{"compound": "rutile germanium dioxide", "space_group": "No. 136", "system": "Ga–Ga defect pair (Ga_Ge–Ga_Ge), global-minimum configuration found for each charge state", "method": "DD-r2SCAN", "remark": "not checked against measurements", "defect relaxation volume for q = 0 [Å^3]": 7.5}
{"compound": "copper", "space_group": "No. 225", "system": "pair of substitutional Co and Cl atoms on the Cu sublattice, cell with 108 lattice sites, actual separation 4.39 Å, nominal site separation 4.37 Å, 2 mutual host neighbours", "method": "DFT (r2SCAN)", "remark": "this method missed its lab check on indium's pairs in Cu and Ag; a lower filling of the d orbitals may be missing", "binding energy of the complex (positive if association is favoured) [eV]": 0.016}
{"compound": "Ti-alloyed polar Pca2₁ Hf₀.₇₅Zr₀.₂₅O₂ with Ti on 6.25% of cation sites", "system": "zero stress, single Hf₂₃Zr₇Ti₂O₆₄ SQS, single domain, axis 1 ∥ long axis, axis 3 ∥ P (fluorite reference)", "method": "DFT (r2SCAN)", "remark": "not checked against measurements", "piezoelectric strain constant d33 [pm/V]": -2.1, "piezoelectric strain constant d31 [pm/V]": -8.0, "piezoelectric strain constant d32 [pm/V]": -2.3, "piezoelectric strain constant d15 [pm/V]": -6.8, "piezoelectric strain constant d24 [pm/V]": 6.5, "d33,f piezo coefficient of a clamped thin film (c-axis direction) [pm/V]": -4.44}
{"compound": "bixbyite indium oxide", "system": "Ru-for-In substitution, 6-fold O-coordinated In site, mean distance 2.18 Å, total magnetic moment 3 μB for q = +2 and 2 μB for q = +1", "method": "HISS", "remark": "such values missed their lab check", "emission FWHM at 0 K for electron capture in charge state +2 [eV]": 0.48}
{"compound": "a-SiOₓ (x = 1.5, Si₄₄O₆₆ model)", "system": "reaction Si-O + NH3 → Si-NH2 + H-O of one molecule with one Si-O bond, at one 1.62 Å bond picked as typical, with the attacked Si bonded to 3 O and 1 Si, and the leaving O to 2 Si at an angle of 150° to the bond, in the product", "method": "r2SCAN+rVV10", "remark": "the glass is a bond-switching model; other bonds change too", "distance of the departing oxygen atom from the attacked silicon atom [Å]": 2.80, "interatomic distance from the attacked Si center to the N of the reacting molecule [Å]": 1.80, "interatomic distance between the reacting molecule's N and the migrating H [Å]": 3.29, "distance between the leaving-group oxygen and the transferring hydrogen [Å]": 0.97}
{"compound": "an SnS-type monolayer of SiGeSeTe (Si and Te above, Ge and Se below)", "system": "relaxed from a polar start", "method": "HSE06 on r2SCAN+rVV10 geometries", "remark": "not checked against measurements; another form is lower than the polar one", "valence-band maximum (VBM) referenced to the upper vacuum level, located 0.75 of the way along Γ→X [eV]": -4.278, "conduction band minimum relative to the vacuum above (at 0.75 of the way from Γ to X) [eV]": -3.346}
{"compound": "Pbcn-phase HfO₂ with Ca and Mo substituting 3.12% and 3.12% of the cations, respectively", "system": "fully relaxed, single Hf₃₀CaMoO₆₄ SQS", "method": "HSE06 on r2SCAN+rVV10 geometries", "remark": "not checked against measurements", "relative energy (polar Pca2_1 phase = 0) [meV per formula unit]": -13.5}
{"compound": "elementary step MoOCl₄* → MoCl₄* + O* on CH₃-covered Mo(321) with 7.2 preadsorbed CH₃ per nm²", "system": "in-plane cell area 1.11 nm²", "method": "optB88-vdW//rev-vdW-DF2", "remark": "the same calculation in rev-vdW-DF2 missed its lab check on clean surfaces' barriers; the barrier may be too high, as the path starts above the reactants' lowest state; the layer rearranges into a higher form than its reference, and a lower one may exist; the search may have missed a lower arrangement of the layer; any barrier to entering the layer is left out", "energy of the activated complex relative to the reactant in the gas phase [eV]": -1.54}